First-principles data

## HfZr2TiO8 (space group Pm, No. 6), Bi_Ti center, 1 of 4 replaced
GGA-PBE results
remark: doubtful
cell spin magnetic moment: 0.402 Bohr magnetons
maximum site-projected spin moment: 0.070 Bohr magnetons

## manganese aluminate spinel (space group Fd-3m, No. 227), V_O^{0} center, 28-atom supercell
r²SCAN results
cell spin magnetic moment: 0.000 Bohr magnetons
maximum site-projected spin moment: 4.459 Bohr magnetons

## RbPb2PBr2 (space group P-6m2, No. 187), Se_Br center, 12.5% Se-doped
GGA-PBE results
remark: doubtful: the moment doesn't fit the electron count, so bands are partly filled on this k-mesh
cell spin magnetic moment: 0.735 Bohr magnetons
maximum site-projected spin moment: 0.130 Bohr magnetons

## InFe3O6 (space group R3, No. 146), Hg_In center, 1 of 4 replaced
r²SCAN results
cell spin magnetic moment: 19 Bohr magnetons
maximum site-projected spin moment: 4.033 Bohr magnetons

## CsVBr3 (space group P63/mmc, No. 194), Vac_Cs^{0} center, 30-atom supercell
GGA-PBE results
remark: not the ground state
cell spin magnetic moment: 17 Bohr magnetons
maximum site-projected spin moment: 2.750 Bohr magnetons

## WMoTe4, Br substituting for Te (next to 2 Mo and 1 W) in a sheet, 6.25% Br
GGA-PBEsol results
remark: doubtful
cell spin magnetic moment: 0.329 Bohr magnetons
maximum site-projected spin moment: 0.060 Bohr magnetons

## cubic strontium titanate, vanadium dopant on a Ti site, 25% V-doped
PW91+U results
cell spin magnetic moment: 1 Bohr magnetons
maximum site-projected spin moment: 0.722 Bohr magnetons

## Y4As3F3 (space group P2/m), O substituting for F (2-fold site), 16.7% O
RPBE results
remark: doubtful
cell spin magnetic moment: 0.008 Bohr magnetons
maximum site-projected spin moment: 0.001 Bohr magnetons